Calculated properties

Crystal, Space group, Functional, Result, lab value
PdPtBi2, P-3m1, DFT-PBEsol, "relative temperature coefficient of the electron-phonon resistivity, d(ln ρ)/dT, at 300 K 0.34 % per K", -
cadmium orthoborate, C2/m, DFT-r2SCAN, formation energy per atom -1.7 eV/atom, -
Li25Lu6Ir5, P4/mmm, DFT-r2SCAN, mass density 4.90 g cm⁻³; energy above the lowest-energy combination of other phases 19 meV per atom; cohesive energy (E_coh) 3.09 eV/atom; electronic density of states at the Fermi level N(EF) 0.43 per eV per atom, -
Hf6AlPb2, P-62m, r2SCAN+rVV10, max. eigenvalue of the ωp tensor 4.01 eV; range of the plasma energy ħω_p over all directions (highest minus lowest) 2.04 eV, -
Sc3Ga5O12, Ia-3d, "r2SCAN, of the electrons alone, at long wavelengths", refractive index n 2.046; optical anisotropy Δn 0.000, -
BiSbTe3, R3m, HSE06+D3, theoretical electronic band gap 0.4 eV, -
InVO4, I41/a, DFT-r2SCAN, magnetization M 0.0 μB/atom, -
lithium magnesium orthosilicate, I-4, DFT-HSE06, εs 6, -
MnCr2Se4, C2/m, DFT-r2SCAN, formation energy per atom -0.9 eV/atom, -
wurtzite gallium arsenide, P63mc, DFT-HSE06, theoretical Eg^dir 1.29 eV; mass density 5.23 g cm⁻³; energy above the lowest-energy combination of other phases 11 meV per atom, "GaAs (F-43m): density 5.32 g/cm³ (semi-insulating); GaAs (zincblende, F-43m): band gap 1.43 eV"
LiCa2GeN3, C2/c, DFT-r2SCAN, magnetization M 0.0 μB/atom, -
LiRh6BeP3, P-6m2, linear response in PBEsol, electron-phonon coupling parameter λel-ph 0.35, -